{"compound": "hexagonal CuErGe", "space_group": "P63mc", "method": "PBEsol", "remark": "doubtful", "N(E) within ~0.2 eV of EF [states/eV per atom]": 2.268}
{"compound": "tetragonal CuBa2N2", "space_group": "I4/mmm", "method": "TASK", "N(E) within ~0.2 eV of EF [states/eV per atom]": 0.721}
{"compound": "rhombohedral In4Rh3 (0001) surface", "space_group": "R-3m", "system": "slab thickness = 21.7 Å", "method": "r²SCAN+SOC", "N(E) within ~0.2 eV of EF [states/eV per atom]": 0.464}
{"compound": "rhombohedral Mo3Ta4 (0001) surface", "space_group": "R-3m", "system": "slab thickness = 6.5 Å", "method": "PBEsol", "remark": "doubtful", "N(E) within ~0.2 eV of EF [states/eV per atom]": 1.283}
{"compound": "tetragonal AlGa2MgCa (100) surface", "space_group": "I-4m2", "system": "slab thickness = 4.2 Å", "method": "MS0", "N(E) within ~0.2 eV of EF [states/eV per atom]": 0.429}
{"compound": "Au6Ca2Sb", "system": "slab model of the (10-10) surface, about 11 Å thick, orientation given in the ordered crystal's axes, with copper in place of the outermost gold", "method": "r2SCAN", "N(E) within ~0.2 eV of EF [states/eV per atom]": 0.342}
{"compound": "monoclinic Ga2Ca3Ge4", "space_group": "C2/m", "method": "r2SCAN", "N(E) within ~0.2 eV of EF [states/eV per atom]": 0.099}
{"compound": "La2NiGaSi2", "space_group": "Imm2", "system": "(100) surface, 6.2 Å film", "method": "AM05", "N(E) within ~0.2 eV of EF [states/eV per atom]": 0.857}